{"compound": "PbSi2Ge3", "space_group": "Imm2, No. 44", "system": "lattice fixed to that of SnSi2Ge3", "method": "HSE", "remark": "doubtful", "computed smallest direct gap [eV]": 0.678}
{"compound": "Mg2ScSn", "space_group": "P4/mmm, No. 123", "method": "GGA-PBEsol", "resistivity at 300 K [μΩ cm]": 10.2}
{"compound": "CsHI2", "space_group": "I4/mcm", "method": "HSE", "volume [Å³ per atom]": 44.0}
{"compound": "Sn7S2SeTe4", "space_group": "R3m, No. 160", "method": "HSE", "computed band gap [eV]": 0.32}